Q: What does rev-vdW-DF2 give for As(Se) in Ga3InTe3Se (P3m1) (1/4 substitution) (remark: doubtful: the moment doesn't fit the electron count, so bands are partly filled on this k-mesh)?
A: The net magnetic moment of the simulation cell (spin only) is 0.520 μB and the largest local spin magnetic moment μ_spin is 0.036 μB.

Q: What does DFT-HSE06 give for the (001) Rh4YGe2 surface (P42/mnm) (slab thickness = 5.8 Å)?
A: The computed band gap is 0.0 eV.

Task: estimate the DFT-HSE06 result for MgLa2N2 (I4/mmm).
Answer: computed band gap 0.0 eV

Task: estimate the DFT-r2SCAN result for double hexagonal close-packed FeH.
Answer: unit cell dimension a 2.632 Å, unit-cell edge length c 9.101 Å, volumetric mass density 6.917 g/cc, average nearest-neighbor distance 1.890 Å and shortest interatomic distance 1.881 Å
Experimentally, it has a = 2.679, c = 8.77 Å (ε' (dhcp), 90 K, neutron diffraction Rietveld).